DFT results

Within r²SCAN, ordered CaMgTa$_{0.5}$Nb$_{0.5}$N$_3$ in C2, monoclinic (1 + 1 superlattice) is found to have a mean atomic volume of 14 Å³ per atom. Within r²SCAN, Mg5Cd5Y2 in Pmma (2 + 2 superlattice) is found to have a theoretical density of 5.131 g/cm3, an avg. NN distance r$_{NN}$ of 3.033 Å, a cell parameter a of 12.98 Å, a lattice parameter b of 4.738 Å, a lattice parameter c of 9.063 Å and an avg. distance from Mg to its 12 NNs of 3.215 Å. Within PBEsol, Cd₅ZnSeSTe₄ in P3m1 (1 + 1 superlattice) is found to have a ΔH$_f$ of -0.4 eV/atom. Within PBEsol, YLuCr$_2$O$_8$ in I-4m2, tetragonal (1 + 1 superlattice) is found to have a density of electronic states g(E) within roughly 0.4 eV on either side of the Fermi level of 0.414 states/eV per atom, a spin polarization near the Fermi level of 92.81 % and a largest local magnetic moment (spin contribution) of 0.906 Bohr magnetons.